First-principles data

## tetragonal yttrium oxychloride
PBEsol results
directional harmonic mean hole mass ⟨1/mh*⟩⁻¹: 0.930 mₑ

## tetragonal CsReO4 (I41/amd)
r²SCAN results
remark: doubtful
directional harmonic mean hole mass ⟨1/mh*⟩⁻¹: 4.207 mₑ